DFT results

ωB97M-V/C-PCM//B3LYP-D4 predicts that the attack of HF₂⁻(aq) that breaks the Sc–O bond of Sc(OH)₂(H₂O)-OSi(OH)₃ (a cluster representing scandium silicate) (plus 3 explicit H2O, etchant conc. 1 M, route beginning with attachment of the incoming group to the metal) (remark: this method missed its lab check; includes the metal's uptake of water; the metal may hold too few waters; forms with a further bridge, which can be much lower, were left out) has a G(reactant complex) − G(separated reactants) at 25 °C of -75.9 kJ/mol, a relative Gibbs energy of TS1 (Sc-F formation, 25 °C, separated reactants taken as zero) of -52.7 kJ/mol, a free energy of intermediate 1 (bond not yet cleaved, new ligand other than water bound to the metal) at 25 °C with respect to the separated reactants of -109.9 kJ/mol, a ΔG‡(TS2) with respect to the separated reactants for Sc–F bond formation at 25 °C of -73.4 kJ/mol, a Gibbs free energy of the second intermediate (bond intact, new non-water ligand on the metal) relative to the separated reactants at 25 °C of -131.8 kJ/mol and a ΔG(TS3, 2 H transfers) vs. separated reactants at 25 °C of -106.9 kJ/mol.